Ho2Ti2O7 [Fd-3m] by r2SCAN -> enthalpy of formation -3.67 eV per atom
Pd4Be3Al [P4/mmm] by r2SCAN -> total magnetic moment per atom 0.00 μ_B/atom
LiY2Ru2I3 [No. 11] by r²SCAN+rVV10 -> density 5.54 g/cm³, cohesive energy per atom 4.47 eV per atom, electronic DOS g(E_F) 0.362 per eV per atom
MgZrIr2 [P4/mmm] by r2SCAN -> density 12.78 g/cm³, energy relative to competing phases 38 meV atom⁻¹, cohesive energy per atom 6.21 eV per atom, electronic DOS g(E_F) 0.17 per eV per atom
Li2CaBi2 [No. 139] by r2SCAN -> average volume per atom 25.9 Å3/atom
Li2Ni3Si4 [No. 164] by r2SCAN -> density 4.24 g/cm³, energy relative to competing phases 129 meV atom⁻¹, cohesive energy per atom 4.28 eV per atom, electronic DOS g(E_F) 0.32 per eV per atom
V5Pt [No. 12] by r2SCAN -> enthalpy of formation -0.30 eV per atom
SiBr2Cl4 [No. 1] by an independent-particle absorption spectrum (r²SCAN+rVV10, shifted to HSE06's gap) -> Δn(589 nm) 2.226, refractive index n (λ = 589 nm) 2.62, calculated offset of the absorption edge above E_g 0.01 eV